B₃N₂P (I4̄m2, No. 119), (110) in-plane biaxial strain of +1.5%, no out-of-plane cell relaxation
functional: DD-r²SCANH
computed minimum direct band gap: 2.814 eV